Calculated properties

According to LDA, triclinic AgZnAlSe3 [P1, triclinic] has a computed band gap of 0.52 eV. According to HISS+SOC, trigonal GaAl3N3P [P3m1, trigonal] has a computed band gap of 0.00 eV. According to HSE06, NaCl-type CaSe has a computed band gap of 3.04 eV. Measurements on it find a band gap of 3.85 eV (NaCl type, single crystal, 2 K, indirect, X conduction band to Gamma valence band). According to PBEsol, monoclinic CaZrHf2O7 [C2, monoclinic] ((001)-plane biaxial strain: +1%) has a computed band gap of 4.48 eV. According to WC, LaRuRhAs2 [I-4m2] (on the lattice of CaRuRhAs2) has a computed band gap of 0.00 eV. At the PBEsol level, In3GaP2Sb2 [R3m] (+2.4% biaxial strain in the (0001) plane) shows a computed band gap of 0.00 eV. According to WC, rhombohedral TaW2N3 [R32, rhombohedral] has a computed band gap of 0.00 eV. At the HSE06 level, orthorhombic Mg4TeS2Se [Pmm2, orthorhombic] shows a computed band gap of 2.59 eV. According to HSE06, tetragonal SrAgSi3 [I4mm, tetragonal] has a computed band gap of 0.00 eV. At the WC level, IrAgCu6 [P4/mmm] shows a computed band gap of 0.00 eV. According to r2SCAN, cubic Sc2CdGa [Fm-3m, cubic] (constrained to the Sc2ZnGa lattice) has a computed band gap of 0.00 eV. At the PBEsol level, AuZn5 [P-62m] (-1.5% biaxial strain in the (0001) plane, other dimensions held) shows a computed band gap of 0.00 eV.